Computed values

- TaNbC2 (R3m), (11-20) surface, 4.6 Å film: HSE density of states within about 0.2 eV of the Fermi energy 0.369 states/eV per atom
- Co2PtTe6 (No. 162): HISS density of states within about 0.2 eV of the Fermi energy 0.309 states/eV per atom
- ZrNbAlC (P-6m2): GGA-PBEsol density of states within about 0.2 eV of the Fermi energy 0.382 states/eV per atom, G_VRH 104.0 GPa, isotropic Young's modulus in the Voigt–Reuss–Hill (VRH) scheme 256.4 GPa, elastic modulus C11 296.5 GPa, elastic modulus C12 93.89 GPa, elastic modulus C13 99.05 GPa
- La2Pd6Sn (No. 164): mBEEF density of states within about 0.2 eV of the Fermi energy 0.506 states/eV per atom
- Nb3Ir4Zn (P4/mmm), (110) surface, 8.1 Å film: HSE12 density of states within about 0.2 eV of the Fermi energy 0.605 states/eV per atom
- Zr4N, (110) film, about 11 Å thick, with Hf for the outermost Zr: HSE density of states within about 0.2 eV of the Fermi energy 0.661 states/eV per atom
- Ca6Zn5Sn (Immm), (001) surface, 7.7 Å film: HSE density of states within about 0.2 eV of the Fermi energy 0.682 states/eV per atom
- L12 TiAl3: r²SCAN density of states within about 0.2 eV of the Fermi energy 0.558 states/eV per atom, Fermi velocity averaged over the Fermi surface 5.277 10⁵ m/s
- Mn3Pt (Pm-3m), (311) surface, 4.3 Å film: HSE (remark: doubtful: the result may owe much to the strain of another method's geometry) density of states within about 0.2 eV of the Fermi energy 0.357 states/eV per atom, spin polarisation in the vicinity of the Fermi level -34.76 %, largest single-site spin moment (m_max) 4.238 μ_B
- LaZrNi2Ge2 (No. 164), (11-20) facet, 8.3 Å thick layer: HSE density of states within about 0.2 eV of the Fermi energy 0.301 states/eV per atom
- GaSb (No. 119), (100) facet, 13.6 Å thick layer: vdW-DF3-opt2 density of states within about 0.2 eV of the Fermi energy 0.463 states/eV per atom
- LaFeSi2 (No. 63), (100) facet, 10.3 Å thick layer: BEEF-vdW density of states within about 0.2 eV of the Fermi energy 0.734 states/eV per atom, spin polarisation in the vicinity of the Fermi level -25.44 %, largest single-site spin moment (m_max) 1.965 μ_B